Compound	Symmetry	Case	Functional	Remark	Result
V_O–2F complex near the o-Hf$_{0.5}$Zr$_{0.5}$O$_{2}$(100)/a-Al$_{2}$O$_{3}$ interface	-	0.0 angstroms inside the Al$_{2}$O$_{3}$ (amorphous) from interface 1	TASK	one site in one model; shallow levels aren't counted; includes a wider rearrangement of the stack	q$_{stable}$ at E$_{F}$ = E$_{VBM}$ of orthorhombic Hf$_{0.5}$Zr$_{0.5}$O$_{2}$ 2 e; preferred charge state with E$_{F}$ at the bottom of the conduction band of orthorhombic Hf$_{0.5}$Zr$_{0.5}$O$_{2}$ -2 e
4H-SiC	P63mc	Mg on Si's site next to Si on C's site, 4H polytype, charge +3, Cs symmetry, local vibrational mode: the 4th highest of 4, mostly of atoms other than the defect's Si, in a phonon gap	r²SCAN	its lab check passed, but had no case like this	harmonic vibrational frequency shift on substituting ³⁰Si for the defect's ²⁸Si -0.5 cm^-1
AlSb	-	silicon replacing aluminum, 1E20 defects/cm3 of charge -1, Si shifted off its lattice site (interstitial-like, adjacent vacancy), phonon scattering by carriers not included	PBEsol (partly with r2SCAN force constants) + T-matrix and Boltzmann transport	the same calculation in r2SCAN missed its lab check on dopants that give free carriers; from a small supercell, whose images affect the defect strongly	average phonon-defect relaxation rate 1/τ at 0.5 THz, mass mismatch only 6.9e-06 ns⁻¹; average phonon-defect relaxation rate 1/τ at 1 THz, mass mismatch only 0.00015 ns⁻¹; average phonon-defect relaxation rate 1/τ at 1.5 THz, mass mismatch only 0.0023 ns⁻¹; average phonon-defect relaxation rate 1/τ at 2 THz, mass mismatch only 0.0081 ns⁻¹; average phonon-defect relaxation rate 1/τ at 3 THz, mass mismatch only 0.0031 ns⁻¹
gas-phase reaction Ir[MeC(NMe)2](CO)$_{2}$ + CH$_{3}$ → Ir(CH$_{3}$NC(CH$_{2}$)NCH$_{3}$)(CO)$_{2}$ + CH$_{4}$	-	Me-amd: N,N'-dimethylacetamidinate	transition-state theory with Eckart tunneling on r2SCAN-D4//ωB97X-D3(BJ)	not checked against measurements	log10 of the bimolecular rate constant in cm³/(molecule·s) at 100 °C (high-pressure limit) -16.2; log10 of the bimolecular rate constant in cm³/(molecule·s) at 200 °C (high-pressure limit) -15.7; log10 of the bimolecular rate constant in cm³/(molecule·s) at 300 °C (high-pressure limit) -15.3; log10 of the bimolecular rate constant in cm³/(molecule·s) at 400 °C (high-pressure limit) -15.0
HfO$_{2}$	Pca2$_{1}$, no. 29	tungsten replacing hafnium, net magnetization 1 μB (q = +1), 2 μB (q = 0)	r²SCAN	-	mass-weighted atomic displacement between the relaxed +1 and 0 charge states 1.62 amu^½ Å; max. atomic displacement, +1/0 0.10 Å
gaseous MgCp2(OH2)⁺	-	doublet, cation of: aquabis(cyclopentadienyl)magnesium	ωB97X-D3(BJ)	-	distance from the Mg centre to the nearest ligand C atom 2.320 Å; longest centre–ligand distance r$_{max}$(Mg–C) 2.540 Å; Mg–O distance 2.053 Å; Cp–Mg–Cp bond angle 133 deg; smallest Cp(centroid)–Mg–O angle 108 deg; ∠(Cp–Mg–O)_max 119 deg
RhSi	Pnma	Hf on Si's site	optB86b-vdW on r2SCAN geometries	not checked against measurements	Hf impurity formation energy, referenced to bulk Hf and bulk Si 1.17 eV
amorphous oxide of In and Ga in the atomic ratio 1:5	-	O atom (of a hydroxyl; neighbours Ga at 1.88 Å (which has 4 O), Ga at 1.89 Å (5 O); H at 1.043 Å; 1.04 Å from the defect) at interstitial H (charge +1; as a hydroxyl; nearest metals Ga at 2.3 Å, Ga at 2.6 Å, Ga at 2.8 Å, Ga at 2.8 Å and Ga at 2.8 Å), 1 eV broadening applied, energy calibrant: measured ZnO peak	r2SCAN with half a core hole	such values missed their lab check; a learned potential made the glass	photon energy at which the O K-edge absorption cross section first reaches 0.25 Mb 534.29 eV; centroid energy of the O K-edge absorption spectrum between 528 and 548 eV 540.58 eV; energy position of peak 1 of 2 in the O K-edge X-ray absorption near-edge structure 536.3 eV; O K-edge XAS peak position (peak 2 of 2) 543.0 eV
monoclinic Ga$_{2}$O$_{3}$	-	nitrogen replacing oxygen next to sulfur replacing oxygen, net charge +3, at the O lattice position having 3 Ga atoms 1.84 to 1.94 Å away	r²SCAN	such values missed their lab check, which had only other elements	initial-state ΔE$_{B}$(Ga 2p), defective minus perfect crystal, for a single atom 2.5 Å from the defect centre (lower signed value of 2 site types there) 1.15 eV; initial-state chemical shift of the gallium 2p binding energy, referenced to the perfect lattice, for the atom with the higher value of 2 distinct kinds lying 2.5 Å from the centre of the defect 1.61 eV; initial-state Ga 2p core-level shift ΔE$_{B}$ with respect to the perfect crystal for the atom at 2.6 Å from the defect centre 1.96 eV; initial-state Ga 2p core-level shift ΔE$_{B}$ with respect to the perfect crystal for the atom at 2.8 Å from the defect centre 1.05 eV; initial-state Ga 2p core-level shift ΔE$_{B}$ with respect to the perfect crystal for the atom at 3.2 Å from the defect centre 1.31 eV; initial-state Ga 2p core-level shift ΔE$_{B}$ with respect to the perfect crystal for the atom at 3.4 Å from the defect centre 1.13 eV
a-In–Ga–Zn–O with cation ratio In:Ga:Zn = 1:2:1	-	O atom (bonded to 3 Ga; 3.64 Å from the defect) at an O vacancy (charge +2; the missing O was bonded to 1 In and 2 Zn; nearest metals Zn at 2.0 Å, In at 2.0 Å, Zn at 2.1 Å, Ga at 3.5 Å and In at 3.7 Å)	HSE06 on r2SCAN geometries	such values missed their lab check; a learned potential made the glass; includes a lasting rearrangement of the glass	¹⁷O quadrupole coupling constant (C_Q) 4.31 MHz
a-In–Ga–Zn–O with cation ratio In:Ga:Zn = 4:1:1	-	O atom (bonded to 2 In and 2 Ga; 2.93 Å from the defect) at an O vacancy with one H 2.6 Å away (charge -1; as H on metal; the missing O was bonded to 3 In and 1 Zn; the metals nearest to the vacant site are Ga at 1.7 Å, In at 1.7 Å, In at 2.5 Å, In at 2.9 Å and Zn at 3.2 Å)	HSE06 on r2SCAN geometries	such values missed their lab check; a learned potential made the glass; metals trap two of the electrons, and in HSE06 such forms are almost never as stable as charge +1	¹⁷O quadrupole coupling constant (C_Q) 3.38 MHz
vacant O site near the boundary between HfO$_{2}$/SiO$_{2}$ and a Si$_{0.75}$Ge$_{0.25}$(001) layer constrained to the in-plane Si lattice constant	-	2.5 Å into amorphous SiO$_{2}$ from interface 1, the upper Si$_{0.75}$Ge$_{0.25}$(001) face against SiO$_{2}$, site bonded to 2 Si	HSE06	one site in one model; one charge is only metastable; this method missed its lab check; includes rebonding	ΔQ between the relaxed geometries of charge states +2 and +1 7.9 amu^½ Å
amorphous oxide of Ga and Zn in the atomic ratio 1:5	-	O atom (neighbours Zn at 1.95 Å (which has 4 O), Zn at 1.96 Å (4 O), Zn at 2.01 Å (4 O), Zn at 2.07 Å (4 O)), pristine structure from quench run 6, 1 eV line broadening, absolute energy scale set by the measured peak of ZnO	r2SCAN with a full core hole	such values missed their lab check; a learned potential made the glass	photon energy at which the O K-edge absorption cross section first reaches 0.25 Mb 531.95 eV; centroid energy of the O K-edge absorption spectrum between 528 and 548 eV 538.60 eV; energy position of peak 1 of 3 in the O K-edge X-ray absorption near-edge structure 534.2 eV; O K-edge XAS peak position (peak 2 of 3) 537.6 eV; oxygen K-edge NEXAFS peak position (3rd peak out of 3) 540.5 eV
gas-phase reaction ZrH$_{2}$F$_{2}$ + H$_{2}$ → ZrH$_{3}$F + HF	-	-	ωB97X-D3(BJ)	-	r_Zr–H (new bond in product 1) 1.85 Å; Mayer bond order of the first product's new zirconium–hydrogen bond 0.96; first product's Hirshfeld charge on zirconium 0.79 e; length of the newly formed H–F bond in the second product 0.93 Å; Mayer bond index for the H-F bond formed in the second product 0.97
the reaction cyclo[CCCH2CH2CH(O)CCH2CH]* + O* → cyclo[CCCH2CH2CH(O)CCHCH]* + OH* on Ir(100)	-	-	harmonic transition-state theory on rev-vdW-DF2	this method missed its lab check on barriers	log10 of the forward rate coefficient in s⁻¹ per surface site at 200 °C, for unit coverages of the reactants 3.0; log10 of the forward rate coefficient in s⁻¹ per surface site at 300 °C, for unit coverages of the reactants 4.7; log10 of the forward rate coefficient in s⁻¹ per surface site at 400 °C, for unit coverages of the reactants 6.0; base-10 logarithm of the per-site reverse rate constant in s⁻¹ at 300 °C and unit coverages 2.8
elementary step HCOOH* ⟶ HCOO* + H* on a Ru(0001) surface precovered with 1,5-cyclooctadiene at 1.3 nm⁻²	-	1.59 nm² cell, cod: 1,5-cyclooctadiene	optB88-vdW//rev-vdW-DF2	the same calculation in rev-vdW-DF2 missed its lab check on clean surfaces' barriers	forward activation barrier from the adsorbed reactant 0.22 eV; E$_{a}$,rev (from separately adsorbed products) 1.35 eV
IrSi	Pnma	Sb migration by the vacancy mechanism, on Si's site, paired with a vacancy of Si, axes b < a < c	optB86b-vdW on r2SCAN geometries	not checked against measurements	solute–vacancy binding energy (positive = attractive) 0.44 eV
Ni occupying an Al site at the coincidence-site-lattice Σ7 (321)[$\bar{1}$11] symmetric tilt boundary in CsCl-type RuAl	-	solute on the Al site 2.2 Å away from the interface plane, boundary area of 1.00 nm² per solute atom	r²SCAN	not checked against measurements	segregation energy relative to a substitutional site in bulk RuAl (negative = favorable segregation) -0.19 eV
bare m-WO$_{3}$(001)	-	reaction WF6 → WF5* + F* (dissociative adsorption), surface supercell of 1.08 nm²	transition-state theory on ωB97M-V//r2SCAN+rVV10	r2SCAN+rVV10 missed its lab check on barriers	log10 of the gas-surface reaction rate in s⁻¹ per free site at a reactant gas pressure of 1 Torr and 100 °C 0.7; log10 of the gas-surface reaction rate in s⁻¹ per free site at a reactant gas pressure of 1 Torr and 200 °C 0.5; log10 of the gas-surface reaction rate in s⁻¹ per free site at a reactant gas pressure of 1 Torr and 300 °C 0.4; log10 of the gas-surface reaction rate in s⁻¹ per free site at a reactant gas pressure of 1 Torr and 400 °C 0.4; log₁₀ of the first-order rate constant for reaction from the adsorbed state, in s⁻¹, at 100 °C 4.0; log₁₀ of the first-order rate constant for reaction from the adsorbed state, in s⁻¹, at 200 °C 5.5
amorphous oxide of In and Zn in the atomic ratio 1:5	-	Zn atom (bonded to 4 O at 1.93 to 2.00 Å), no defects, quench #3	HSE06 on r2SCAN geometries	such values missed their lab check; a learned potential made the glass	nuclear quadrupole coupling constant C_Q of ⁶⁷Zn 10.2 MHz
aqueous cleavage of the Sn-O bond of Sn(OH)3-OZn(OH)(H2O)2 (a cluster model of an oxide of In, Ga, Zn or Sn, such as IGZO or ITO) by HF with H3O⁺	-	3 extra explicit H2O, [preassociated etchant] = 1 M, via initial coordination of the entering group to the metal	ωB97M-V/C-PCM//B3LYP-D4	this method missed its lab check; the metal has fewer neighbors than in many solids, so may react far more easily than its film; the metal may hold too few waters; ωB97M-V's barriers on metals are below measured ones; forms with a further bridge, which can be much lower, were left out	maximum Gibbs energy rise from the reactants or any minimum to a later transition state at 25 °C 52.1 kJ/mol; decadic logarithm of the Eyring–Polanyi rate per bond in s⁻¹ at 25 °C with the pre-formed etchant complex at 1 mol dm⁻³ 3.7
wurtzite AlN co-doped with Ca (12.5% of cation sites) and Sn (12.5% of cation sites)	-	σ = 0, Al$_{36}$Ca$_{6}$Sn$_{6}$N$_{48}$ SQS (one configuration), homogeneous P reversal, wurtzite → h-BN-like → inverted wurtzite	r2SCAN+rVV10	not checked against measurements	polarisation switching barrier 240.6 meV per formula unit; reaction energy of polarization switching, E$_{final}$ − E$_{initial}$, without dopant rearrangement -10.2 meV per formula unit; P$_{s}$ along c (ΔP/2) 122.7 μC/cm²
silicon (001) (clean, 2x1 reconstruction)	-	band of the umbrella of CH3 bonded to Si (one mode per cell) at the reacting site after the step SiH3CH3(g) → SiH2CH3* + H* (at neighbouring atoms of two dimers in one row (bare Ge and bare Ge)), simulation cell of 2.4 nm²	PBEsol	not checked against measurements; the product may have lower forms	infrared intensity per cell for polarization perpendicular to the surface 1.7 km/mol
GeO$_{2}$ in the amorphous state	-	reaction Ge-O + HCl → Ge-Cl + H-O of one molecule with one Ge-O bond, scission of a representative 1.75 Å bond, with 4 O around the attacked germanium and 2 Ge subtending 126° at the leaving oxygen	PBE0-D3(BJ) on r2SCAN+rVV10 geometries	barely checked against measurements; a learned potential made the glass; probably about 0.2 eV too low, to judge by coupled cluster on molecules; the highest of 2 saddles	energy of the transition state with respect to the separated reactants (free molecule and glass) 0.77 eV; E$_{TS}$ − E(lowest state of the molecule beside the bond) 1.10 eV
TeO$_{2}$ in the amorphous state	-	reaction Te-O + HF → Te-F + H-O of one molecule with one Te-O bond, scission of a representative 1.99 Å bond, with 4 O around the attacked tellurium and 2 Te subtending 126° at the leaving oxygen	PBE0-D3(BJ) on r2SCAN+rVV10 geometries	a learned potential made the glass	calculated E$_{g}$ (Γ point, unreacted cell without the molecule) 4.59 eV
the reaction AlCl3* → AlCl2* + Cl* on Al/Sc-terminated Al3Sc(111) precovered with 10.3 Sc per nm²	-	1.16 nm² cell	harmonic transition-state theory on r2SCAN+rVV10//rev-vdW-DF2	the same calculation in rev-vdW-DF2 missed its lab check on clean surfaces' barriers; the surface itself rearranges; may include the slab's own magnetism; the program warned about an electronic state; may be too fast, as any rise to the separated fragments isn't counted	log10 of the fraction of gas-phase collisions with the surface that lead to reaction at 300 °C 0.0
F$_{2}$/Pd(111), clean surface	-	coverage 0.95 per nm², reacted: split into 2 × F (on Pd), 1 F-F bond opened	r2SCAN+rVV10	-	net Bader charge of the original adsorbate species -1.27 e; adsorption-induced work function change 0.44 eV
amorphous In-Zn oxide (In:Zn = 1:2)	-	O atom (neighbours Zn at 1.96 Å (which has 4 O), Zn at 2.09 Å (4 O), Zn at 2.10 Å (4 O), In at 2.21 Å (5 O); 3.03 Å from the defect) at an O vacancy (charge +2; the missing O was bonded to 4 Zn; nearest metals Zn at 2.0 Å, Zn at 2.4 Å, Zn at 2.8 Å, Zn at 2.8 Å and Zn at 3.1 Å), 1 eV broadening, energy scale calibrated to ZnO's measured peak	r2SCAN with half a core hole	such values missed their lab check; a learned potential made the glass; includes a lasting rearrangement of the glass	photon energy at which the O K-edge absorption cross section first reaches 0.25 Mb 531.33 eV; centroid energy of the O K-edge absorption spectrum between 528 and 548 eV 538.35 eV; energy position of peak 1 of 4 in the O K-edge X-ray absorption near-edge structure 534.5 eV; O K-edge XAS peak position (peak 2 of 4) 536.9 eV; oxygen K-edge NEXAFS peak position (3rd peak out of 4) 542.4 eV; photon energy of the 4th of 4 absorption maxima at the oxygen K edge 544.7 eV
gaseous Ni(CO)3(CNMe)	-	name: tricarbonyl(methyl isocyanide)nickel	binary-encounter-Bethe (BEB) theory on G0W0 levels//ωB97X-D3(BJ)	not checked against measurements	total electron-impact ionization cross section at 8 eV 0.0746 Å²; total electron-impact ionization cross section at 10 eV 0.622 Å²; total electron-impact ionization cross section at 12 eV 1.21 Å²; total electron-impact ionization cross section at 15 eV 2.29 Å²; total electron-impact ionization cross section at 20 eV 5.70 Å²; total electron-impact ionization cross section at 30 eV 11.6 Å²
GaAl7N8	Cm	Gd on Al's site, an ordered alloy, on the 2a site with 4 N neighbours at a mean 1.90 Å	DD-RSH-CAM	-	zero-phonon line for electron capture in charge state +1 5.17 eV; structural relaxation energy after a defect of charge +1 captures an electron 0.74 eV; avg. phonon energy (e⁻ capture at q = +1) 70 meV; lower bound on the Huang–Rhys factor S for electron capture in charge state +1 10.7; classical electron capture barrier for charge state +1 6.59 eV; PL peak position for radiative electron capture by the +1 charge state 4.43 eV
amorphous In-Ga oxide (In:Ga = 3:1)	-	O atom (bonded to 4 In at 2.13 to 2.42 Å), defect-free, quenched sample 7	r²SCAN	such values missed their lab check; a learned potential made the glass	¹⁷O quadrupole coupling constant (C_Q) 2.42 MHz; quadrupole asymmetry parameter η 0.54
conversion of the ring species cyclo[CH$_{2}$CH$_{2}$CH$_{2}$CH$_{2}$CH$_{2}$CH$_{2}$CH$_{2}$CH$_{2}$]* to cyclo[CH$_{2}$CH$_{2}$CH$_{2}$CH$_{2}$CH$_{2}$CH$_{2}$CH$_{2}$CH]* with release of H* onto Rh(100)	-	-	RPBE//rev-vdW-DF2	-	E$_{a}$,app (from the gas-phase reactant) 1.21 eV